First-principles data

r2SCAN+SOC run on tetragonal Al3BaZn [I-4m2], (1 0 0)-oriented surface, thickness t = 11.2 Å finished: density of states N(E) averaged over approximately EF ± 0.2 eV = 0.471 states/eV per atom